## tetragonal Pd2AuZn [#123], neutral Pd-on-Zn antisite defect, 32-atom cell
PBEsol results
density of states within about 0.4 eV of the Fermi level: 0.366 states/eV per atom

## YSi2 [P6/mmm], Li substituting for Si, 12.5% Li
LDA results
density of states within about 0.4 eV of the Fermi level: 0.355 states/eV per atom

## triclinic Sn2GeSi11 [#1]
PBEsol results
density of states within about 0.4 eV of the Fermi level: 0.156 states/eV per atom

## tetragonal Ru2CoNi3Al6 [#99], neutral Al-on-Ni antisite defect (next to 8 Al, 5 Ni and 1 Ru), 48-atom cell
BEEF-vdW results
density of states within about 0.4 eV of the Fermi level: 0.438 states/eV per atom

## tetragonal V7Ir [#139], Ti-for-vanadium substitution (site 2 of 3), 1 in 28
r²SCAN results
density of states within about 0.4 eV of the Fermi level: 1.009 states/eV per atom

## TaCr2 [I41/amd]
AM05 results
density of states within about 0.4 eV of the Fermi level: 1.056 states/eV per atom

## rhombohedral Ca3La2 [#166], neutral La-on-Ca antisite defect (next to 12 Ca), 35-atom cell
HSE12s results
density of states within about 0.4 eV of the Fermi level: 1.107 states/eV per atom

## tetragonal Ti5In2Sb [#139]
r²SCAN results
density of states within about 0.4 eV of the Fermi level: 0.845 states/eV per atom

## AsS [C2/m]
r2SCAN+D3(BJ) results
remark: doubtful: it relaxed to a cell whose proportions differ from the given one's by over 8%
density of states within about 0.4 eV of the Fermi level: 0.040 states/eV per atom

## Pd10CdGaAs2 [Pmmm]
LAK results
remark: doubtful: the average over energy may be far from the value at the Fermi level itself, and can even change the other way
density of states within about 0.4 eV of the Fermi level: 0.272 states/eV per atom

## rhombohedral AgZn5Ga4 [#166]
PBEsol results
remark: doubtful
density of states within about 0.4 eV of the Fermi level: 0.271 states/eV per atom

## hexagonal aluminum diboride [#191], Au-for-Al substitution, 1 in 24
PBEsol results
density of states within about 0.4 eV of the Fermi level: 0.135 states/eV per atom

## Hf5ZrZn2O2 [Amm2]
HSE06 results
density of states within about 0.4 eV of the Fermi level: 0.420 states/eV per atom
energy of mixing from Zr3ZnO and Hf3ZnO in the Cmcm structure: -0.185 meV/atom

## cubic Zr6AuSn [#200], In-for-Sn substitution, 1 in 4
r²SCAN results
density of states within about 0.4 eV of the Fermi level: 0.817 states/eV per atom

## hexagonal SrMgSi4 [#191]
PBEsol results
density of states within about 0.4 eV of the Fermi level: 0.442 states/eV per atom

## rhombohedral Nb3Mo3PtAl [#146], neutral Mo-on-Nb antisite defect, 32-atom cell
r2SCAN+SOC results
density of states within about 0.4 eV of the Fermi level: 0.985 states/eV per atom

## tetragonal TaNbIn [#107], Sn-for-In substitution, 1 in 9
HSE06 results
density of states within about 0.4 eV of the Fermi level: 0.530 states/eV per atom

## CuRhGe [P-62m], Al substituting for Ge (next to 6 Cu and 3 Rh), 1 in 9
r²SCAN results
density of states within about 0.4 eV of the Fermi level: 0.317 states/eV per atom

## V8GaC4 [P-1]
mBEEF results
density of states within about 0.4 eV of the Fermi level: 0.647 states/eV per atom

## cubic Pa3P4 [#220]
HSE12s results
density of states within about 0.4 eV of the Fermi level: 0.733 states/eV per atom

## tetragonal TiPd3 [#139]
r²SCAN results
density of states within about 0.4 eV of the Fermi level: 0.571 states/eV per atom

## NbIr [P4/mmm], Mo substituting for Nb, 1 in 16
optB88-vdW results
density of states within about 0.4 eV of the Fermi level: 0.799 states/eV per atom

## rhombohedral Al8C3N4 [#166], B-for-C substitution (6-fold site), 1 in 9
optPBE-vdW results
density of states within about 0.4 eV of the Fermi level: 0.075 states/eV per atom

## rhombohedral Sc2SiTe [#166], P-for-Si substitution, 1 in 7
OFR2 results
density of states within about 0.4 eV of the Fermi level: 0.223 states/eV per atom